Computed values

[DFT-PBEsol] GaAl2N3(010) surface (Imm2), 9.4 Å film: electron affinity = 3.48 eV
[DFT-HSE06] alpha-Ga2O3 (R-3c), Gd substituting for Ga, 1 in 16: computed widest gap near the Fermi level = 4.361 eV, computed gap between filled and empty levels = 4.361 eV, net spin moment of the cell = 7 μB, largest spin moment on one atom = 6.837 μB; vs measured: undoped Ga2O3 (α, corundum, R-3c): band gap = 5.1 eV
[optB88-vdW] Bi3SbSeTe5 (Cm), two-dimensional structure, 1 layer: mean electron effective mass = 0.11 m_e
[DFT-PBE] SnSiGeO6 (P1): bulk modulus = 30 GPa